{"compound": "In diffusion in the fcc Rh matrix, away from grain boundaries", "method": "r²SCAN", "remark": "this method missed its lab check", "Arrhenius activation energy for diffusion, including any point-defect formation term [eV]": 3.43}
{"compound": "diffusion of Zn along the Cu(111)–α-quartz SiO₂(0001) coincidence boundary, SiO₂ being O-terminated", "system": "surface cell ratio 4:1, misorientation 0°, ε1 = 2.8% and ε2 = 2.8% in SiO₂", "method": "RPBE", "remark": "the same calculation in r2SCAN missed its lab check; an idealized interface; may depend on the cell's width", "activation enthalpy of diffusion in the [1̄01] direction, including any defect formation enthalpy [eV]": 0.89, "activation enthalpy of diffusion in the [12̄1] direction, including any defect formation enthalpy [eV]": 0.89, "activation energy in the easiest direction minus the bulk value [eV]": -0.75, "activation energy of the triple product sδD_gb minus that of bulk diffusion (easiest direction) [eV]": -0.89}
{"compound": "C diffusion along the coincidence interface of Cu(111) with N-terminated WC-type TaN(0001)", "system": "matched at 4:3 surface cells, rotated by 30°, TaN strained by -0.6% and -0.6%", "method": "GGA-PBEsol", "remark": "the same calculation in r2SCAN missed its lab check; an idealized interface", "activation enthalpy of diffusion in the [1̄01] direction, including any defect formation enthalpy [eV]": 1.36, "activation enthalpy of diffusion in the [12̄1] direction, including any defect formation enthalpy [eV]": 1.36, "activation energy in the easiest direction minus the bulk value [eV]": 0.16, "activation energy of the triple product sδD_gb minus that of bulk diffusion (easiest direction) [eV]": -0.13}
{"compound": "Bi diffusion in the fcc Ir matrix, away from grain boundaries", "method": "GGA-PBEsol", "remark": "the same calculation in r2SCAN missed its lab check", "Arrhenius activation energy for diffusion, including any point-defect formation term [eV]": 3.83}
{"compound": "Si diffusion along the coincidence interface of Mo(110) with Ti-terminated TiN(111)", "system": "matched at 14:13 surface cells, rotated by 0.8°, TiN strained by 0.2% and -2.7%", "method": "RPBE", "remark": "the same calculation in r2SCAN missed its lab check; an idealized interface", "activation enthalpy of diffusion in the [1̄11] direction, including any defect formation enthalpy [eV]": 3.58, "activation enthalpy of diffusion in the [11̄2] direction, including any defect formation enthalpy [eV]": 3.58}
{"compound": "S diffusion along the coherent interface of Ir(111) with Ru(0001)", "system": "matched at 1:1 surface cells, rotated by 0°, Ru strained by 0.5% and 0.5%", "method": "GGA-PBEsol", "remark": "the same calculation in r2SCAN missed its lab check; an idealized interface", "activation enthalpy of diffusion in the [1̄01] direction, including any defect formation enthalpy [eV]": 3.07, "activation enthalpy of diffusion in the [12̄1] direction, including any defect formation enthalpy [eV]": 3.07, "activation energy in the easiest direction minus the bulk value [eV]": 0.05, "activation energy of the triple product sδD_gb minus that of bulk diffusion (easiest direction) [eV]": -0.19}
{"compound": "Nb diffusion along the bcc Mo Σ3[11̄0](112) STGB", "method": "RPBE", "remark": "the same calculation in r2SCAN missed its lab check", "activation enthalpy of diffusion in the [11̄0] direction, including any defect formation enthalpy [eV]": 3.70, "activation enthalpy of diffusion in the [111̄] direction, including any defect formation enthalpy [eV]": 3.58, "activation energy in the easiest direction minus the bulk value [eV]": -0.40, "activation energy of the triple product sδD_gb minus that of bulk diffusion (easiest direction) [eV]": -0.36}
{"compound": "N grain-boundary diffusion in the (112̄2)[11̄00] symmetric tilt GB of HCP Ru", "method": "GGA-PBEsol", "remark": "the same calculation in r2SCAN missed its lab check", "activation enthalpy of diffusion in the [11̄00] direction, including any defect formation enthalpy [eV]": 1.27, "activation enthalpy of diffusion in the [112̄3̄] direction, including any defect formation enthalpy [eV]": 1.11, "activation energy in the easiest direction minus the bulk value [eV]": 0.04, "activation energy of the triple product sδD_gb minus that of bulk diffusion (easiest direction) [eV]": -0.73}
{"compound": "N diffusion along the coincidence interface of Ru(0001) with TiN(001)", "system": "surface cell ratio 16:11, misorientation 4.3°, ε1 = 3.1% and ε2 = -0.2% in TiN", "method": "RPBE", "remark": "the same calculation in r2SCAN missed its lab check; an idealized interface", "activation enthalpy of diffusion in the [21̄1̄0] direction, including any defect formation enthalpy [eV]": 1.29, "activation enthalpy of diffusion in the [011̄0] direction, including any defect formation enthalpy [eV]": 1.29, "activation energy in the easiest direction minus the bulk value [eV]": 0.42, "activation energy of the triple product sδD_gb minus that of bulk diffusion (easiest direction) [eV]": -0.81}
{"compound": "N diffusion in bulk bcc W", "method": "RPBE", "remark": "the same calculation in r2SCAN missed its lab check", "Arrhenius activation energy for diffusion, including any point-defect formation term [eV]": 0.68}
{"compound": "diffusion of F along the Ir(111)–α-quartz SiO₂(0001) coincidence boundary, SiO₂ being O-terminated", "system": "surface cell ratio 13:4, misorientation 13.9°, ε1 = -0.4% and ε2 = -0.4% in SiO₂", "method": "GGA-PBEsol", "remark": "the same calculation in r2SCAN missed its lab check; an idealized interface; metastable, as the host can rebuild around the defect; some host atoms leave their sites in the lowest form; the defect probably lies lower away from the interface", "activation enthalpy of diffusion in the [1̄01] direction, including any defect formation enthalpy [eV]": 1.35, "activation enthalpy of diffusion in the [12̄1] direction, including any defect formation enthalpy [eV]": 1.35, "activation energy in the easiest direction minus the bulk value [eV]": -1.92, "activation energy of the triple product sδD_gb minus that of bulk diffusion (easiest direction) [eV]": -6.08}